Simulation summary

RPBE//r²SCAN+rVV10 predicts that the etch step (*CH2)SiF(CH3)2 + HF(g) + H2O(g) → *CH3 + H2O(g) + SiF2(CH3)2(g) (HF breaking the last Si-C back bond, with H2O as the proton's relay) on α-cristobalite SiO2(101) with 4.9 single silanols per nm² (1.63 nm² cell) (remark: not checked against measurements) has a co-adsorption energy of both molecules before reaction (negative if bound) of -0.79 eV, a reaction energy (from the separated reactants to the separated products) of -1.53 eV, a reaction energy (from the separated reactants to the separated products, at the best site found) of -1.57 eV, a reaction energy (from the separated reactants to the adsorbed products, before desorption) of -1.63 eV and a desorption energy of both gaseous products of 0.10 eV.